r2SCAN run on amorphous Ga-Zn-O with Ga:Zn = 1:5, Zn atom (bonded to 4 O at 1.96 to 2.06 Å) (the 3rd highest in coupling of 3 such), pristine, quenched model 4 (remark: such values missed their lab check; a learned potential made the glass) finished: quadrupole coupling C_Q of ⁶⁷Zn = 12.5 MHz, field-gradient asymmetry η = 0.77
PBEsol run on hydroxylated (-111) surface of monoclinic HfO2 with 2.3 terminal OH/nm² and 2.3 bridging OH/nm², band of the Hf-O stretch of OH bonded to two Hf (one mode per cell) at the reacting site after the step O-MoF5* + H2O → O-MoF4(OH)* + HF (earlier: MoF6 binds at O-H and loses F as HF), slab model with a cell area of 1.3 nm² (remark: other bonds also changed, which the equation doesn't show; the product may have lower forms) finished: mean length of the stretching bonds = 2.100 Å
r2SCAN run on Zn2SnO4 (P4122) with 12.5% of the Zn sites occupied by Hf (3.1×10²¹ cm⁻³), neutral charge state, periodic dopant images, 6 O nearest neighbours, cell held at the pristine r2SCAN lattice, site symmetry 1 (remark: not checked against measurements; another form is close in energy, and other methods may prefer it) finished: mean nearest-neighbor distance of Hf = 2.094 Å, shortest nearest-neighbor distance of Hf = 1.974 Å, longest nearest-neighbor distance of Hf = 2.240 Å, displacement of Hf from the lattice site = 0.08 Å, mean nearest-neighbor distance of the replaced atom in the undoped host = 2.123 Å, mean linear lattice strain if the cell were freed = 1.388 %
r2SCAN+rVV10 run on w-Zn0.67Mg0.33O with 12.5% Sc and 6.25% compensating vacancies on the cation sublattice, fully relaxed Zn23Mg16Sc6O48 supercell, one special quasi-random structure finished: density = 4.281 g/cm³, effective polar phonon frequency (perpendicular to c) = 432 cm-1, effective polar phonon frequency (along c) = 295 cm-1
rev-vdW-DF2 run on the reaction TiCpCl3(g) + 1/2 H2(g) + NH3(g) → TiN(s) + CpH(g) + 3 HCl(g) (remark: this method missed its lab check, putting depositions too far uphill) finished: electronic reaction energy = 1.88 eV, reaction free energy with each gas at 1 bar (200 °C) = 0.72 eV, reaction free energy with each gas at 1 bar (300 °C) = 0.53 eV, reaction free energy with each gas at 1 bar (400 °C) = 0.35 eV
r2SCAN+rVV10 run on single W adatom on the Al_0.75Zn_0.25 top layer of Al(111) (remark: a lower site may have been missed; the adatom is metastable, as it's lower once it enters or rearranges the surface; the adatom is partly embedded, or the surface buckles under it; functionals disagree on its spin; the added element's arrangement is assumed) finished: distance to the nearest Zn atom (at its lowest site) = 2.42 Å, height above the clean surface's outermost atom (at its lowest site) = 1.28 Å, magnitude of its Hirshfeld spin moment (at its lowest site) = 1.08 μB
HSE06 run on orthorhombic Sb2S3, silicon-on-sulfur substitution, Wyckoff 4c, CN = 3 (Sb), d_avg = 2.75 Å finished: distance from the Si atom to its nearest neighbour, S (charge +4) = 2.14 Å, displacement of the Si atom from the lattice site (charge +4) = 2.36 Å, distance from the Si atom to its nearest neighbour, S (charge 0) = 2.25 Å, displacement of the Si atom from the lattice site (charge 0) = 0.66 Å, distance from the Si atom to its nearest neighbour, Sb (charge -2) = 2.64 Å, displacement of the Si atom from the lattice site (charge -2) = 0.24 Å
r2SCAN run on α-quartz SiO2(0001) with a geminal silanol coverage of 9.7 nm⁻² after HCl addition at 2.8 nm⁻², one impact of a neutral 25 eV Ar atom, incident normal to the surface, aimed at a point 0.1 Å from the highest Si atom, on a line 1.83 Å from H 1.2 Å above the top and 1.46 Å from H 0.7 Å above the top, slab at 0 K, at the time of maximum force acting on the projectile (remark: not checked against measurements; one trajectory, not a mean) finished: potential energy (relative to the slab at rest and the projectile far away) = 9.04 eV
r2SCAN on HSE06 geometries run on bixbyite Y2O3, nitrogen-on-oxygen substitution next to an oxygen-site vacancy, charge 0, spin 1/2, about C1 symmetry, nucleus: Y with 5 O at 2.22 to 2.30 Å, with the most spin (remark: hardly checked against measurements for such a metal; the orbital term is left out, and may be large; the isotropic part lacks core polarization) finished: isotropic ⁸⁹Y hyperfine coupling a = -76.0 MHz, axial ⁸⁹Y hyperfine coupling b (A∥ = a + 2b) = -7.41 MHz
HSE06 run on zinc-blende ZnS, germanium-on-zinc substitution, overall spin moment 1 μB when the defect charge is +1, 0 μB when it is 0 (remark: such values missed their lab check) finished: emission width at 0 K (electron capture at charge +1) = 0.35 eV, emission width at 0 K (hole capture at charge 0) = 0.30 eV
optB88-vdW//rev-vdW-DF2 run on reaction Ru(C2H5)Cp(CO)2* + O* → Ru(CH3CH)Cp(CO)2* + OH* on Ru(10-11) (remark: this method puts whole depositions too far uphill; an adsorbate's ring lies on the surface, and has nearly left its metal) finished: reaction energy (each species adsorbed separately) = -0.59 eV
vdW-DF2 run on W(CO)6 adsorbed on bare Ti(0001), coverage 0.84 per nm², intact finished: shortest bond from adsorbate W to surface Ti = 2.79 Å
harmonic transition-state theory on optB88-vdW//rev-vdW-DF2 run on Rh(CH2CHCH2)(CO)2* → Rh(CH2CHCH)(CO)2* + H* on Rh(211) with 11.2 × 10¹⁴ H atoms/cm² present beforehand, periodic surface cell of 1.07 square nanometres (remark: the same calculation in rev-vdW-DF2 missed its lab check on clean surfaces' barriers; the layer rearranges into a higher form than its reference, and a lower one may exist; may be too fast, as any rise to the separated fragments isn't counted) finished: log10 of the forward rate constant in s⁻¹ (200 °C) = 7.2, log10 of the forward rate constant in s⁻¹ (300 °C) = 8.3, log10 of the forward rate constant in s⁻¹ (400 °C) = 9.0, log10 of the reaction probability per collision from the gas (300 °C, if the layer doesn't block it) = 0.0
r2SCAN molecular dynamics run on clean W(110), one impact of a neutral 50 eV Ar atom, impact at 75° to the surface normal on a slab at 0 K, incoming line at perpendicular distances of 1.79 and 1.24 Å from two uppermost W atoms, depth positive below the highest host atom and negative above (remark: one trajectory, not a mean) finished: kinetic energy of the slab (at 25.9 fs) = 0.00 eV, kinetic energy of the slab (at 30.1 fs) = 0.00 eV, kinetic energy of the slab (at 64 fs) = 0.10 eV, kinetic energy of the slab (at 94 fs) = 0.35 eV, kinetic energy of the slab (at 127.9 fs) = 0.17 eV, kinetic energy of the slab (at 161.6 fs) = 0.16 eV
PBEsol + non-self-consistent spin-orbit coupling on rescaled r2SCAN geometries run on Re (P63/mmc), free-standing (0001) nanofilm (thickness 0.89 nm), conduction along [1-100] at 300 K, 4 atomic planes thick (remark: not checked against measurements) finished: ballistic conductance per width (Fermi level shifted by -0.2 eV) = 14.3 G₀/nm, ballistic conductance per width (Fermi level shifted by -0.1 eV) = 13.3 G₀/nm, ballistic conductance per width (Fermi level shifted by +0.1 eV) = 12.2 G₀/nm, ballistic conductance per width (Fermi level shifted by +0.2 eV) = 12.0 G₀/nm
r2SCAN on HSE06 geometries run on zinc-blende Si0.5Ge0.5, nickel-on-silicon substitution, an ordered alloy, charge +1, spin 1/2, about C3v symmetry, nucleus: Si with 4 Ge at 2.40 Å, 7.84 Å from the atom with the most spin, mean of 3 alike (remark: sensitive to the k-mesh) finished: net spin on the atom (in its Voronoi cell) = 0.010 electrons
transition-state theory with Eckart tunneling on PBE0-D3(BJ)//ωB97X-D3(BJ) run on BBr3 + SiCl4 → BBr2Cl + SiBrCl3 (gas-phase ligand exchange) (remark: not checked against measurements) finished: log10 of the rate constant in cm³ molecule⁻¹ s⁻¹ (100 °C, high-pressure limit) = -32.1, log10 of the rate constant in cm³ molecule⁻¹ s⁻¹ (200 °C, high-pressure limit) = -28.4, log10 of the rate constant in cm³ molecule⁻¹ s⁻¹ (300 °C, high-pressure limit) = -26.0, log10 of the rate constant in cm³ molecule⁻¹ s⁻¹ (400 °C, high-pressure limit) = -24.3
HSE06 run on rock-salt MgO, rhenium-on-magnesium substitution, net charge -1 e finished: distance from Re to O (the 6 nearest O) = 2.24 Å, stretching force constant between Re and O (the 6 nearest O) = 8.9 eV/Å²
BEEF-vdW on rev-vdW-DF2 geometries run on clean Pt(111), ordered monolayer of the carboxylic acid C12H22O2 (R-COOH → RCOO* + ½ H2, R = undec-10-enyl), 4.28 molecules/nm², 2 per cell (remark: not checked against measurements) finished: reaction energy per molecule (from the uncoated surface and the gas, negative if favourable) = -0.58 eV, work function of the uncoated surface = 5.92 eV
HSE06 run on monoclinic ZrO2 (P21/c), gallium-on-zirconium substitution next to a silicon-on-zirconium substitution, charge state 0, total spin 1/2, approximate point group C1 (remark: a lower, rearranged state exists) finished: net spin on all the Ga atoms = 0.00 electrons, net spin on all the O atoms = 1.03 electrons, net spin on all the Si atoms = -0.01 electrons, net spin on all the Zr atoms = -0.02 electrons
LAK with a full core hole on r2SCAN geometries run on amorphous In-Ga oxide (In:Ga = 2:1), O atom (neighbours In at 2.06 Å (which has 6 O), In at 2.11 Å (5 O), In at 2.13 Å (7 O)), defect-free, quenched sample 3, 1 eV broadening, energy scale calibrated to ZnO's measured peak (remark: not checked against measurements; a learned potential made the glass) finished: peak cross-section of the O K-edge absorption (1st of 2 peaks) = 0.98 Mb, peak cross-section of the O K-edge absorption (2nd of 2 peaks) = 0.82 Mb
r2SCAN run on Ni2Al3 (P-3m1), P bound to the Ni vacancy, P coordination: 8 Al + 3 Ni finished: vibrational energy ħω of P in the fixed host (lowest of three modes) = 26 meV, vibrational energy ħω of P in the fixed host (middle of three modes) = 26 meV, vibrational energy ħω of P in the fixed host (highest of three modes) = 29 meV
RPBE//rev-vdW-DF2 run on Al(CH3)3* dissociation to Al(CH3)2* and CH3* on Al–Co-terminated CoAl(110) with an adlayer of 14.3 Al atoms nm⁻², periodic surface cell of 0.91 square nanometres (remark: this method puts whole depositions too far uphill; an adsorbed state may be short-lived; it may split as it lands) finished: reaction energy (each species adsorbed separately) = -0.47 eV
PBEsol run on tantalum diffusion along the CSL heterointerface of Mo(110) and β-phase Si3N4(0001), lattices matched 15:2 by surface cells, in-plane rotation 19.5°, Si3N4 lattice strained to fit by 3.6% and 1.5% (remark: the same calculation in r2SCAN missed its lab check; an idealized interface) finished: energy of the substitutional Ta above the most stable state of Ta there = 0.00 eV, energy of the pair of substitutional Ta and a vacancy on Mo sites above the most stable state of Ta there = 0.94 eV, energy of the Ta interstitial or interstitialcy above the most stable state of Ta there = 0.93 eV
LAK on r2SCAN geometries run on amorphous InGaZnO4 of low density (5.53 g/cm³), In atom (bonded to 5 O; 2.81 Å from the defect) at an O vacancy with one H 3.2 Å away (charge -1; as H on metal; the missing O was bonded to 3 In and 1 Ga; the metals nearest to the vacant site are Zn at 1.4 Å, In at 1.8 Å, In at 2.3 Å, Ga at 3.0 Å and Ga at 3.5 Å) (remark: such values missed their lab check, which had only other elements; a learned potential made the glass; metals trap two of the electrons, and in HSE06 such forms are almost never as stable as charge +1; includes a lasting rearrangement of the glass; the sign means little, as η is near 1) finished: quadrupole coupling C_Q of ¹¹⁵In = -194 MHz
r2SCAN+rVV10 run on one Si atom on free-standing graphene with a 21.8° tilt boundary of pentagons and heptagons, saddle-point configuration for penetration (remark: bonds of the sheet break open) finished: distance from the sheet's mid-plane = 0.61 Å, Bader charge of Si = 2.73 e, magnetic moment in the PAW sphere of Si = 0.00 μB, shortest distance from the guest Si to the sheet's C = 1.79 Å, largest displacement of an atom of the sheet = 1.70 Å, deformation energy of the sheet = 12.01 eV
HSE06 run on P-on-In defect near the interface of Al2O3 on an In-terminated InP(001) substrate, 0.9 Å deep in InP, measured from interface 1 (upper cation-terminated (001) face of InP against Al2O3), 2 O + 2 P neighbours (remark: one site in one model; includes a wider rearrangement of the stack; this method missed its lab check) finished: transition level above valence band of InP (+2/0) = 1.07 eV, transition level below conduction band of InP (+2/0) = 0.25 eV, transition level above valence band of amorphous Al2O3 (+2/0) = 2.79 eV, transition level below conduction band of amorphous Al2O3 (+2/0) = 2.64 eV
B3LYP-D4/C-PCM run on first intermediate in the aqueous cleavage of the Si-N bond of Si(NH2)2(OH)-NH2 (a cluster model of silicon nitride) by OH⁻ with N(CH3)4⁺, 3 further explicit waters, etchant at 1 mol/L, its parts already together, associative path; at this point: adduct finished: Si-N distance (bond to the leaving group) = 1.775 Å
rev-vdW-DF2 run on formation of Hhfac* and CH3O* from hfac* and CH3OH* on Ir(100), Hhfac: hexafluoroacetylacetone (enol), hfac: hexafluoroacetylacetonate (remark: this method missed its lab check) finished: activation barrier from the separately adsorbed reactants = 0.36 eV
r2SCAN+rVV10//rev-vdW-DF2 run on tmm adsorbed on Al/Ru-terminated RuAl(110), tmm: trimethylenemethane (remark: the same calculation in rev-vdW-DF2 missed its lab check; the slab's lower magnetic state isn't used) finished: formation energy (against CH4(g) and H2(g)) = 3.02 eV
harmonic transition-state theory on optB88-vdW//rev-vdW-DF2 run on reaction iPr-amd* → CH3CH(CH3)NCCH3* + CH3CH(CH3)N* on Ni/Si-terminated NiSi(010) (axes b < a < c), iPr-amd: N,N'-diisopropylacetamidinate (remark: the same calculation in rev-vdW-DF2 missed its lab check on barriers) finished: log10 of the forward rate constant in s⁻¹ (200 °C) = 5.2, log10 of the forward rate constant in s⁻¹ (300 °C) = 6.5, log10 of the forward rate constant in s⁻¹ (400 °C) = 7.4, log10 of the backward rate constant in s⁻¹ (300 °C, per site at unit coverages) = -1.9
r2SCAN run on zinc-blende AlAs (F-43m), carbon-on-arsenic substitution next to a tellurium-on-arsenic substitution, Cs-symmetric defect, net charge 0 (remark: further local modes may be missing) finished: mean distance from C to 4 Al neighbours (for the defect's C, 64-site cell, one k-point) = 2.022 Å, net spin moment = 0 μB